Computed values

Q: What does r²SCAN give for ordered Cr₃Sn₀.₅Si₀.₅ (space group Pm3̄) (remark: doubtful)?
A: The mean distance to the closest neighbouring atom is 2.214 angstrom, the average bond length from Si to its 12 closest atoms is 2.542 angstrom and the average bond length from Sn to its 12 closest atoms is 2.644 angstrom.

Task: estimate the r²SCAN result for Hf4Zr2CN5 (space group C2/m).
Answer: E_form -1.82 eV atom⁻¹

Q: What does HISS give for neutral copper on the iridium site (next to 4 Cu and 8 Ir) in CuIr₃ (space group C2/m) (36 atoms per supercell)?
A: The density of electronic states g(E) within roughly 0.4 eV on either side of the Fermi level is 0.481 states/eV per atom.

Task: estimate the PET-OMat-S (machine-learned potential) result for CoGaZr₂ (space group P2₁/m) (remark: doubtful: it relaxed to a cell whose proportions differ from the given one's by over 8%; without LO-TO splitting).
Answer: maximum zone-center phonon frequency (no LO-TO splitting) 225 cm⁻¹